Simulation summary

crystal, space group, system, method, remark, result
F elimination from adsorbed TiF4 to adsorbed TiF3 on Al-terminated Al3Ti(110) already carrying 15.0 F/nm², -, periodic surface cell of 1.4 square nanometres, harmonic transition-state theory on r2SCAN+rVV10//rev-vdW-DF2, "the same calculation in rev-vdW-DF2 missed its lab check on clean surfaces' barriers; the layer has a lower arrangement that the search missed; the surface itself rearranges; the layer rearranges into a higher form than its reference, and a lower one may exist; may include a further rebuilding of the surface; a lower path, on which other bonds change too, may exist; only an estimate, as no saddle converged; may be too fast, as any rise to the separated fragments isn't counted", "log10 of the reactive sticking probability at 300 °C, assuming no blocking by the layer -22.8"
WC, "P-6m2, No. 187", "free-standing 0.71 nm thick (0001) film, thickness 5 atomic layers, two W-terminated surfaces, plus an ordered top-side Cl adlayer, areal density 6.8 at./nm²", PBEsol on rescaled r2SCAN geometries, this method missed its lab check on elements' work functions, (Φ_top + Φ_bottom)/2 4.23 eV
Si-O bond-breaking step in wet etching of SiO2 (modeled by the SiF3-OSi(OH)3 cluster) by liquid water, -, "neat H₂O, associative path, 4 added explicit H₂O", r2SCAN-D4/SMD//B3LYP-D4, this method missed its lab check, TS4 Gibbs energy ΔG referenced to the separate reactants at 25 °C (Si–O bond rupture) 30.2 kJ mol⁻¹; ΔG of the product complex vs. separated reactants (25 °C) 5.2 kJ mol⁻¹
4H-SiC, -, "Ge–vacancy defect pair (Ge_Si–V_Si), hexagonal–hexagonal Si site pair, spin magnetic moment 3 μB at charge -1 and 2 μB at charge -2, in a higher-lying local minimum at charge -2", HSE06, the spin is unsure; the pair isn't bound at some charges; such values missed their lab check, PL band width W(0 K) for hole capture by the -2 state 0.38 eV
interstitial H near the GeO2/Ge(001) interface, -, "depth of 0.3 Å in amorphous GeO2 from interface 2, 1 O neighbor(s) in charge state +1, 1 Ge neighbor(s) in charge state -1", HSE06, one site in one model; one charge is only metastable; its rebonding leaves an atom further out short of a bond; this method missed its lab check, "E(+1/-1) − E_V, with E_V of amorphous GeO2 4.15 eV; E_C − E_t (+1/-1, a-GeO2) 1.04 eV"
bare (001) surface of monoclinic WO3, -, "reaction H2S → SH* + H* (dissociative adsorption), 1.08 nm² simulation cell", transition-state theory on r2SCAN+rVV10, this method missed its lab check on barriers, "log10 of the reaction rate per free site in s⁻¹ from the gas at 1 Torr and 100 °C -0.1; log10 of the reaction rate per free site in s⁻¹ from the gas at 1 Torr and 200 °C 0.2; log10 of the reaction rate per free site in s⁻¹ from the gas at 1 Torr and 300 °C 0.4; log10 of the reaction rate per free site in s⁻¹ from the gas at 1 Torr and 400 °C 0.6; log10 k (s⁻¹) for barrier crossing from the adsorbed state, 100 °C -0.1; log10 k (s⁻¹) for barrier crossing from the adsorbed state, 200 °C 2.5"
O_i near the a-HfO2/a-SiO2 interface, -, "host a-HfO2, depth from interface 1: 5.3 Å, bonded neighbors: 2 O at q = +2, 3 Hf at q = -2, Fermi level: VBM of a-HfO2, reservoir: O2 molecules", r²SCAN, one site in one model; the defect moves or rebonds away from this site; not checked against measurements, formation energy of the defect with charge q = -2 2.86 eV
bare Ta(110), -, "ordered monolayer of the alcohol C10H5F17O (R-OH → RO* + ½ H2, R = 1H,1H,2H,2H-perfluorodecyl), 3.26 molecules per nm², 1 per cell", rev-vdW-DF2, this kind of calculation missed its lab check; such tilts were far too large, θ_tilt of the chains (vs surface normal) 34 degrees
monoclinic HfO2(010) sandwiched between Mo(110) electrodes, -, "O atom (bonded to 1 Al at 1.93 Å, 2 Hf at 2.10 to 2.16 Å and 1 Mo at 2.33 Å; bonded to the added Al; 1.6 Å into the monoclinic HfO2(010) from the electrode's outer plane) at Al on Mo's site (in the electrode's outer plane) in a stack", PBEsol ΔSCF on r2SCAN geometries, atoms' shifts narrowly missed their lab check; one small model of the interface; the shift's zero is unsure by a few tenths of an eV, "oxygen 1s core-electron binding energy relative to its average between 3 and 5.5 Å from the metal in defect-free monoclinic HfO2(010) -0.09 eV; O 1s binding energy shift due to initial-state effects, taking as reference the mean line 3 to 5.5 Å from the metal in the defect-free monoclinic HfO2(010) film 0.44 eV; final-state term of ΔE_B(O 1s) relative to the mean E_B at 3–5.5 Å from the metal in defect-free monoclinic HfO2(010) -0.53 eV"
rhombohedral (R3m) InGaZnO4 in which 4% of the In is replaced by Sb ([Sb] = 4.9×10²⁰ cm⁻³), -, "Ga/Zn layer-ordered crystal, periodic neutral dopants, pristine r2SCAN cell, no SOC", TASK on r2SCAN geometries, not checked against measurements; one dopant per cell can't show mixed charge states, number of free charge carriers in the host bands per impurity atom 0.00
"Hf0.5Zr0.5O2:(Y,W) in the polar Pca2₁ phase, on 12.5% and 6.25% of cation sites respectively", -, "zero stress, single Hf13Zr13Y4W2O64 SQS, homogeneous polarization switching via the tetragonal phase", HSE06 on r2SCAN+rVV10 geometries, -, computed bandgap (at the transition state) 3.96 eV
diffusion of the interstitial O along the Σ7 (321)[-111] symmetric tilt grain boundary in CsCl-type NiAl, -, -, RPBE, not checked against measurements; some host atoms leave their sites in the lowest form, "migration energy along [-111] 0.42 eV; migration energy along [1-45] 1.34 eV; lowest-direction migration energy relative to bulk 0.33 eV; migration barrier in the easiest direction minus the bulk's, plus the segregation energy -1.01 eV"
Si dangling bond back-bonded to three C atoms near the SiO2/4H-SiC(1-100) interface, -, "0.2 Å into the 4H-SiC from interface 1, total charge 0, reaction: Si• + H2O → Si-OH + H", RPBE, one path at one site in one model; the products have a lower arrangement; not checked against measurements, reverse activation energy 0.38 eV; total-energy change from initial to final state 0.87 eV
"borosilicate glass (Si30B8O72 model, Si:B = 15:4)", -, "reaction B-O + H2 → B-H + H-O of one molecule with one B-O bond, local environment of one typical 1.36 Å bond: 3 O around the attacked B, 1 B and 1 Si around the departing O, with a 125° bond angle at the latter", PBE0-D3(BJ) on r2SCAN+rVV10 geometries, the same calculation in r2SCAN+rVV10 missed its lab check on reaction energies; the glass is a bond-switching model; the attacked bond doesn't fully break, product-state energy with the free molecule plus empty glass as the zero of energy (negative = more stable) 0.81 eV
Ruddlesden-Popper Ca3Hf2O7, -, "(001) film at 0% biaxial strain, space group Cmc21, the ideal Ruddlesden-Popper cell's axes a ≤ b", PBEsol, the same calculation in r2SCAN+rVV10 missed its lab check; r2SCAN+rVV10 missed a lab check of how strain shifts anatase's soft mode, "wavenumber of the soft transverse optical phonon polarised along a 164 1/cm; frequency of the soft mode polarized along b 164 1/cm; ratio of the soft-mode dielectric strength to the ionic permittivity along a 0.10; soft-mode fraction of the ionic dielectric tensor component ε_ion,bb 0.10"
"HfO2:(Y,Ta) in the polar Pca2₁ phase, on 6.25% and 6.25% of cation sites respectively", -, "(001) epitaxial film, biaxial strain of -2%, alloy modelled by one Hf28Y2Ta2O64 SQS, spatially uniform switching where the spacer layers turn polar and the polar layers turn into spacers", HSE06 on r2SCAN+rVV10 geometries, not checked against measurements, polarization switching barrier 69.2 meV per formula unit
amorphous Ga-Zn-O with Ga:Zn = 5:1, -, "H atom (neighbours Ga at 1.61 Å (which has 3 O), Ga at 2.03 Å (4 O); nearest O at 2.61 and 2.63 Å) at an O vacancy holding one H (charge 0; as H on metal; the missing O was bonded to 3 Ga; nearest metals Ga at 2.0 Å, Ga at 2.0 Å, Ga at 2.1 Å, Ga at 3.2 Å and Ga at 3.4 Å)", LAK on r2SCAN geometries, not checked against measurements; a learned potential made the glass; it may ionize in a larger cell; this form is never the stable one in HSE06, A_iso(¹H) 25.1 MHz; ¹H hyperfine interaction along the principal axis of weakest coupling 17.2 MHz; middle eigenvalue of the ¹H hyperfine matrix (ordered by magnitude) 17.9 MHz; largest-magnitude principal value of the ¹H hyperfine tensor 40.2 MHz
adsorbate-free Al(111), -, "C atom (bonded to H, 2 C and Co; one of 2 alike) of intact adsorbed CoCp(CO)2, adsorbate coverage of 0.91 per nm²", PBEsol ΔSCF on r2SCAN+rVV10 geometries, "not checked against measurements; partly dissociated, with a bond stretched by over 18%", "core-level C 1s binding-energy shift (relative to C bonded to H, 2 C and Co in gaseous CoCp(CO)2, after adding the adsorbate-free surface's work function) -2.56 eV"
"GaN(10-10), with one NH2 on each top Ga and one H on each top N", -, "reaction N-H* + Ga(NMe2)3 → N-Ga(NMe2)2* + HNMe2 (first ligand exchange), 0.99 nm² cell", transition-state theory on ωB97M-V//r2SCAN+rVV10, r2SCAN+rVV10 missed its lab check on barriers; the products lie above the transition state, "log10 k (s⁻¹) for barrier crossing from the adsorbed state, 100 °C 1.7; log10 k (s⁻¹) for barrier crossing from the adsorbed state, 200 °C 4.1; log10 k (s⁻¹) for barrier crossing from the adsorbed state, 300 °C 5.7; log10 k (s⁻¹) for barrier crossing from the adsorbed state, 400 °C 6.8"
a-InGaZnO4 cooled at a rate of 3 × 10¹² K/s, -, O atom (of those within 4 Å) whose 1s level changes most at an O vacancy (charge +2), r2SCAN with a full core hole, such values missed their lab check; a learned potential made the glass; some sites aren't minima in HSE06; some sites include a lasting rearrangement of the glass, "O K-edge XAS centroid shift versus the same atom in the defect-free cell, averaged over 3 sites with 3 In neighbours -0.08 eV; ΔE_centroid(O K-edge), defect minus pristine at the same atom, mean of 3 sites bonded to 1 In, 2 Ga and 1 Zn 0.03 eV; ΔE_centroid(O K-edge), defect minus pristine at the same atom, mean of 4 sites bonded to 1 In, 1 Ga and 1 Zn 0.04 eV; ΔE_centroid(O K-edge), defect minus pristine at the same atom, mean of 4 sites bonded to 1 In, 1 Ga and 2 Zn -0.21 eV"
amorphous In-Zn-O with In:Zn = 1:2, -, "O atom (bonded to 1 In and 4 Zn; 3.13 Å from the defect) at an O vacancy (charge 0; the missing O was bonded to 2 In and 2 Zn; nearest metals Zn at 1.7 Å, In at 2.1 Å, In at 2.1 Å, Zn at 2.7 Å and Zn at 3.3 Å)", HSE06 on r2SCAN geometries, "such values missed their lab check; a learned potential made the glass; it may ionize in a larger cell; the sign means little, as η is near 1", nuclear quadrupole coupling constant C_Q of ¹⁷O -1.73 MHz
gaseous Rh(C2H5)(hfac)I(CO), -, hfac: hexafluoroacetylacetonate, ωB97X-D3(BJ), -, electric dipole moment 2.70 D
CCCHCHO(a) → CCCHCO(a) + H(a) on the Rh(100) facet, -, -, r2SCAN+rVV10//rev-vdW-DF2, not checked against measurements, energy of reaction with all species adsorbed separately -0.02 eV
OH-terminated α-cristobalite SiO2(101) with 4.9 single Si-OH groups per nm², -, "band of the bend of CH bonded to two C and Ru (mixed with the C-C stretch of CH bonded to two C and Ru; the 4th highest in wavenumber of 5 such; one mode per cell) at the reacting site before the step O-Ru(C5H5)* + H2O → O-Ru(OH)* + CpH (earlier: RuCp2 binds at O-H and loses Cp as CpH), slab model with a cell area of 1.6 nm²", PBEsol, not checked against measurements, "infrared intensity I_⊥ (per cell, field perpendicular to the surface plane) 0.6 km/mol"
WCl5(g) + 5/2 Al(CH3)3(g) = W(s) + 5/2 Al(CH3)Cl2(g) + 5/2 C2H6(g), -, -, ωB97M(2) with measured sublimation enthalpies, the same calculation in ωB97M-V missed its lab check, ΔH_298K for the reaction -6.59 eV
wurtzite AlN, P63mc, "Y on Al's site next to a vacancy of Al, charge -3, atom: N with 3 Al at 1.77 to 2.13 Å and 1 Y at 2.08 Å, 2.1 Å from the defect", PBEsol ΔSCF on r2SCAN geometries, such values missed their lab check, N 1s core-level shift relative to the perfect crystal -2.84 eV
gaseous NbF4(NEtMe), -, name: (ethylmethylamido)tetrafluoroniobium, binary-encounter-Bethe (BEB) theory on Hartree-Fock orbitals with an ωB97M-V threshold, not checked against measurements, maximum total electron-impact ionization cross section 15.9 Å²; energy of the electron-impact ionisation cross-section maximum 99 eV
hexagonal La2O3, P-3m1, "Ge on La's site next to a vacancy of O, charge 0, spin 1/2, on the O site with 4 La at a mean 2.39 Å, about Cs symmetry, nucleus: La with 6 O at 2.32 to 2.84 Å, 3.91 Å from the atom with the most spin", HSE06, this charge is never the stable one; the isotropic part lacks core polarization, ¹³⁹La isotropic hyperfine coupling constant 139 MHz; b(¹³⁹La) (A∥ = a_iso + 2b) 7.90 MHz
rutile SnO2, "P4_2/mnm, No. 136", "Tc replacing Sn (Tc_Sn), ground-state structure at each charge state q", r²SCAN, the supercell may bias an open shell's anisotropy; not checked against measurements, "minimum principal component of the elastic dipole tensor, charge state +1, Fermi level at the valence band maximum (positive for expansion) -8.2 eV; second-largest principal value of the elastic dipole tensor P_ij at q = +1 with the Fermi level at the valence band edge (positive sign for expansion) -5.7 eV; maximum principal elastic dipole, charge +1, E_F − E_VBM = 0 (positive for expansion) -3.6 eV"
rhombohedral AlLaO3, "R-3c, No. 167", Ce replacing Al (Ce_Al), DD-RSH-CAM, not checked against measurements, PL band width W(300 K) for hole capture by the 0 state 0.77 eV
gaseous RhCp(C2H4), -, name: (cyclopentadienyl)(ethylene)rhodium, CCSD(T)//ωB97X-D3(BJ), not checked against measurements, vertical ionisation energy (VIE) 7.01 eV; first adiabatic ionization energy 6.70 eV; E(neutral) − E(anion) with both at the neutral equilibrium geometry 0.64 eV; EA_adiab 1.04 eV
"(0001) face of wurtzite-structure ZnO after hydroxylation, carrying 5.6 OH bridges per nm²", -, "surface O atom (bonded to Zn, and to Zr of the adsorbate; 0.6 Å above the adsorbate-free surface's top heavy atom) beside the adsorbed product of the step O-H* + ZrCp(NMe2)3 → O-Zr(C5H5)(NMe2)2* + HNMe2, adsorbate coverage of 0.92 per nm²", HSE06 ΔSCF on r2SCAN+rVV10 geometries, "its lab check passed, but had no case like this; the slab has an unscreened polarization field; the slab's own field lowers the top's lines by roughly 0.2 eV against the substrate's; the product may have lower forms", "O 1s binding energy (referenced to the vacuum level of the adsorbate-free surface, calibrated to one measured line) 532.18 eV; oxygen 1s core-electron binding energy shift (ΔCEBE) from the same level in the substrate -0.93 eV"